DFT results

GFN1-xTB (tight binding) predicts that Pb6HgZnSe8 (P2/m) (+1.2% biaxial strain in the (001) plane) has a strain energy of 1.921 meV/atom and an average in-plane normal stress (+ tensile, − compressive) of 1.030 GPa.
PBEsol0 gives the scandium indium nitride Sc5InN6 (P2/m) a calculated lowest direct band-gap energy E_dir of 2.211 eV.
GGA-PBEsol predicts that Au2In3Sn intermetallic (R-3m) (R-3m ordered phase, 50% dissimilar pairs) has a density of states within about 0.4 eV of the Fermi energy of 0.330 states/eV per atom and a ΔE vs. R3m order of -0.540 meV/atom.
r²SCAN predicts that the zirconium titanium tantalum silicide ZrTi2TaSi8 (C222) has a density of states within about 0.4 eV of the Fermi energy of 0.266 states/eV per atom.
GGA-PBEsol gives Cd2BaPAs (P4mm) a calculated lowest direct band-gap energy E_dir of 0.362 eV.
HSE predicts that the palladium platinum iodide PdPtI4 (Pc) has a calculated Eg of 1.49 eV.
HSE06@PBE gives GeSn2N4 (Pm) a calculated lowest direct band-gap energy E_dir of 1.677 eV.
DFT-LDA gives Mg4PdZn (C2/m) (-0.5% uniaxial strain along [010]) a calculated Eg of 0.00 eV.
r²SCAN gives the barium lead niobium oxide BaPbNb2O6 (P4/mmm) an enthalpy of formation of -2.64 eV per atom.
Experiment gives unstrained SiC (hexagonal, P63mc) a band gap of 2.86 eV (single crystal, 300 K, indirect, optical absorption). GGA-PBEsol predicts that rock-salt SiC (Fm-3m) (+1% biaxial strain in the (001) plane) has a calculated Eg of 0.00 eV.
CHGNet 0.3.0 (machine-learned potential) predicts that Bi2O2Te (I4/mmm) (constrained to the Bi2O2Se lattice) has an elastic stiffness constant C11 of 90.31 GPa, an elastic stiffness constant C12 of 72.26 GPa, an elastic stiffness constant C13 of 36.35 GPa, an elastic stiffness constant C33 of 60.47 GPa and an elastic stiffness constant C44 of -3.53 GPa.
PET-OMAD-S (machine-learned potential) gives the yttrium scandium indium nitride YSc2InN4 (Cm) (+1.5% [100] uniaxial strain) a mean atomic volume of 12.4 A^3/atom.